Formula, Space group, System, Method, Remark, Result, measured
Bi2Al4O9, Pbam, -2.25% biaxial strain in the (001) plane, LAK, -, hole mass (harmonic mean over directions) 1.828 m_e, -
PbMg2I6, R3m, -, PBE+D3(BJ), -, hole mass (harmonic mean over directions) 1.250 m_e, -
SnSi5C6, P3m1, +0.75% equibiaxial strain in (0001), PBE+D3, -, hole mass (harmonic mean over directions) 0.623 m_e, -
3R-CuRhO2, -, under uniaxial strain of +1.6% in the [1-100] direction, r²SCAN, doubtful, hole mass (harmonic mean over directions) 1.975 m_e, -
brownmillerite Sr2In2O5, -, -, GGA-PBEsol, doubtful, hole mass (harmonic mean over directions) 0.756 m_e, -
M'-type YTaO4, -, -, GGA-PBEsol, -, hole mass (harmonic mean over directions) 1.832 m_e, -
cubic diamond (C), -, -1% equibiaxial strain in (001), GGA-PBEsol, -, "hole mass (harmonic mean over directions) 0.337 m_e; energy relative to the unstrained cell 4.333 meV/atom; mean in-plane stress, positive in tension -12.17 GPa", "unstrained C (diamond, Fd-3m): hole mass = 1.1 m_e (300 K)"
HfSiO4, R-3m, -, GGA-PBEsol, -, hole mass (harmonic mean over directions) 0.930 m_e, -
BaCaTi2O6, Amm2, -1.5% equibiaxial strain in (001), DFT-LDA, doubtful, hole mass (harmonic mean over directions) 1.292 m_e, -
zinc-blende SiGe, F-43m, "+1.5% biaxial strain in the (001) plane, other dimensions held", GLLB-SC, -, hole mass (harmonic mean over directions) 0.132 m_e, -
AlGa2P2As, Imm2, -, revPBE, -, hole mass (harmonic mean over directions) 0.200 m_e, -
KSnI2Br, Amm2, -, GGA-PBEsol, -, hole mass (harmonic mean over directions) 0.063 m_e, -
Li2TaNbO6, R-3, -, GGA-PBEsol, -, hole mass (harmonic mean over directions) 1.802 m_e, -
SrMgO2, Pnma, -, r²SCAN, doubtful, hole mass (harmonic mean over directions) 1.294 m_e, -
Y6TaNbO14, C2/m, "biaxially strained by +1.5% in the (010) plane, cell otherwise fixed", GGA-PBE, -, "hole mass (harmonic mean over directions) 1.719 m_e; energy relative to the unstrained cell 6.714 meV/atom; mean in-plane stress, positive in tension 5.522 GPa", -
Rb2CdSe2O6, R-3m, -, GGA-PBE, doubtful, hole mass (harmonic mean over directions) 7.298 m_e, -
Mg2GeHfO6, R3, -, GGA-PBEsol, doubtful, hole mass (harmonic mean over directions) 1.674 m_e, -
MgZrTiO5, Amm2, +3% shear strain between [100] and [010], DFT-LDA, -, hole mass (harmonic mean over directions) 2.924 m_e, -
InGa2N3, I-4m2, -, r2SCAN+D3(BJ), -, hole mass (harmonic mean over directions) 0.278 m_e, -
Cd2SSe, R3m, +1% biaxial strain in the (0001) plane, WC, -, hole mass (harmonic mean over directions) 0.186 m_e, -
CaSc2Si2, P4mm, -, r²SCAN, doubtful: the gap is so narrow that the bands may be inverted, hole mass (harmonic mean over directions) 0.500 m_e, -
CdZn3Se4, P-43m, -, GGA-PBEsol, -, hole mass (harmonic mean over directions) 0.204 m_e; shear modulus (Hill average) 23.75 GPa; Young's modulus (Hill average) 63.05 GPa; elastic constant C11 80.41 GPa; elastic constant C12 51.18 GPa, -
As4P3Cl3, Pc, -, PBEsol+D3, -, hole mass (harmonic mean over directions) 1.618 m_e, -
Cu2ZnZrSe4, I-42m, -, GGA-PBE, doubtful, hole mass (harmonic mean over directions) 1.952 m_e, -
InAl4P2As3, R3m, under uniaxial strain of -1% in the [0001] direction, PBE+D3(BJ), -, hole mass (harmonic mean over directions) 0.285 m_e, -
W2Se3S, -, "sheet, +2% uniaxial strain along a shortest lattice vector", GFN1-xTB (tight binding), -, "hole mass (harmonic mean over directions) 0.762 m_e; energy relative to the unstrained cell 3.919 meV/atom; uniaxial stress, positive in tension 1.981 N/m", -
LaNaOS, P4/nmm, -, MS2, doubtful, hole mass (harmonic mean over directions) 0.853 m_e, -
Cd3ZnS4, Cm, under uniaxial strain of -1.2% in the [100] direction, r²SCAN, -, "hole mass (harmonic mean over directions) 0.452 m_e; energy relative to the unstrained cell 0.718 meV/atom; uniaxial stress, positive in tension -0.712 GPa", -
2H-InCuO2, P63/mmc, at 3 GPa, GGA-PBEsol, doubtful, hole mass (harmonic mean over directions) 2.801 m_e, -
cubic BaZrO3, Pm-3m, "-2.4% uniaxial deformation along [110], cell otherwise fixed", r²SCAN, -, "hole mass (harmonic mean over directions) 1.213 m_e; energy relative to the unstrained cell 8.995 meV/atom; uniaxial stress, positive in tension -7.577 GPa", -
GaP, R-3m, pressurized to 8 GPa, GGA-PBEsol, -, hole mass (harmonic mean over directions) 0.237 m_e, GaP (F-43m) at ambient pressure: hole mass = 0.6 m_e (single value)
MgCdZnO3, P21, -1.5% biaxial strain in the (001) plane, GGA-PBEsol, doubtful: it relaxed to a cell whose proportions differ from the given one's by over 8%, "hole mass (harmonic mean over directions) 0.679 m_e; energy relative to the unstrained cell 2.635 meV/atom; mean in-plane stress, positive in tension -2.213 GPa", -